First-principles data

Calculations on Ba₂OI₂ (Ibam) with HSE06@PBE yield a theoretical band gap of 4.30 eV.
With HSEsol, we obtain for Y₃Sc₂In₃N₈ (Cm) a theoretical band gap of 2.15 eV.